[HSE] Ba₃Ge₂Mg (space group Ibam, no. 72) (remark: doubtful: it includes the strain energy of another functional's geometry): formation energy = -0.52 eV per atom
[r²SCAN-L] Cd₂GaLiS₃Se (space group Cm, no. 8): formation energy = -0.94 eV per atom
[r²SCAN] Na2HgSnSe4 (space group I-4): formation energy = -0.76 eV per atom
[LDA] Pt₂SSe₃ (space group Pm, no. 6) (remark: doubtful: it includes the strain energy of another functional's geometry): formation energy = -0.40 eV per atom
[PBEsol+D3(BJ)] As₂Ge₃P (space group C2/m, no. 12) (remark: doubtful: it includes the strain energy of another functional's geometry): formation energy = 0.02 eV per atom
[GGA-PBEsol] Y8FeSb3Te2Se2 (space group C2/m): formation energy = -1.19 eV per atom
[PET-OMAD-S (machine-learned potential)] GeSc₂Te (space group R3m, no. 160): formation energy = -1.01 eV per atom
[LDA] Pd₄Sb₄TiZr₂ (space group I4̄2m, no. 121) (remark: doubtful: it includes the strain energy of another functional's geometry): formation energy = -0.67 eV per atom
[GGA-PBEsol] AgAl₄Au₃Cu₄Mn₄ (space group P4̄3m, no. 215): formation energy = -0.12 eV per atom
[HSE] NScTi (space group Pnma, no. 62) (remark: doubtful: it includes the strain energy of another functional's geometry): formation energy = -1.31 eV per atom
[OFR2] Co₂NiSi₂Ti (space group Pmn2₁, no. 31) (remark: doubtful: it includes the strain energy of another functional's geometry): formation energy = -0.59 eV per atom
[MACE-MPA-0 (machine-learned potential)] In₆Mg₂Sr (space group Immm, no. 71): formation energy = -0.15 eV per atom
[rVV10] NiPd₃Se₈ (space group C2/m, no. 12), ultrathin sheet, 1 layer: formation energy = -0.09 eV per atom
[GGA-PBEsol] AgIr₂Mg₆ (space group P3̄m1, no. 164): formation energy = -0.22 eV per atom
[GGA-PBEsol] AlO₁₂Ti₇ (space group P1, no. 1) (remark: doubtful): formation energy = -2.94 eV per atom
[r²SCAN+D3(BJ)] BrHIY (space group P6₃mc, no. 186), ultrathin sheet, 1 layer: formation energy = -1.70 eV per atom
[LDA] Co2Pt2NiAl (space group P4mm) (remark: doubtful: it includes the strain energy of another functional's geometry): formation energy = -0.23 eV per atom
[HSE] As₂CuNb₆ (space group P6̄2m, no. 189): formation energy = -0.36 eV per atom
[r²SCAN+D3(BJ)] SSe₅W₃ (space group Cm, no. 8): formation energy = -0.67 eV per atom
[GGA-PBEsol] AuBaSn₃ (space group I4mm, no. 107): formation energy = -0.59 eV per atom
[HSE] MgGa5 (space group C2/m) (remark: doubtful: it includes the strain energy of another functional's geometry): formation energy = -0.02 eV per atom
[r²SCAN] CaSSe₃Sr₅Te₂ (space group Cm, no. 8): formation energy = -2.22 eV per atom
[optPBE-vdW] Sr4Ir3PtSi4 (space group I-42m) (remark: doubtful: it includes the strain energy of another functional's geometry): formation energy = -0.71 eV per atom
[r²SCAN+D3(BJ)] Hf₂S₅SeSn (space group Cm, no. 8): formation energy = -1.39 eV per atom